DFT results

With DFT (LDA), we obtain for ordered Sn0.5Ge0.125Si0.375 [P3m1, No. 156] (remark: doubtful: it includes the strain energy of another functional's geometry) an E_form of 0.21 eV atom⁻¹.